Computed values

Crystal  Case  Functional  Remark  Result
Ru(cyclo[C(CHCH<sub>3</sub>)CHCHCHCHCH])(chd)* → Ru(chd)* + cyclo[C(CHCH<sub>3</sub>)CHCHCHCHCH]* on Ru(10-11)  chd: 1,3-cyclohexadiene  harmonic transition-state theory on r2SCAN+rVV10//rev-vdW-DF2  the same calculation in rev-vdW-DF2 missed its lab check on barriers; no saddle, and the path may rise further  log10 k<sub>f</sub>(200 °C) in s⁻¹ 10.8; log10 k<sub>f</sub>(300 °C) in s⁻¹ 11.1; log10 k<sub>f</sub>(400 °C) in s⁻¹ 11.3; common logarithm of the rate constant of the back reaction in s⁻¹ per site, at 300 °C and unit coverages 7.9
bond scission of adsorbed HCOOH that gives COOH* and H* on molybdenum (110)  -  harmonic transition-state theory on RPBE//rev-vdW-DF2  -  log10 k<sub>f</sub>(200 °C) in s⁻¹ 11.6; log10 k<sub>f</sub>(300 °C) in s⁻¹ 12.0; log10 k<sub>f</sub>(400 °C) in s⁻¹ 12.2; common logarithm of the rate constant of the back reaction in s⁻¹ per site, at 300 °C and unit coverages 5.9; log₁₀ of the surface reaction probability per collision from the gas phase at 300 °C -0.4